{"formula": "intermediate species in In–N bond rupture via F⁻ attack on In(NH2)2(NH3)-NHIn(NH2)2(NH3) (a molecular model of InN) in aqueous medium", "case": "3 further explicit waters, etchant at 1 mol/L, a path on which the metal first binds the new group; at this point: with the bond whole and a new group other than water on the metal", "xc": "B3LYP-D4/C-PCM", "length of the In–N bond to the leaving group [angstrom]": 2.287}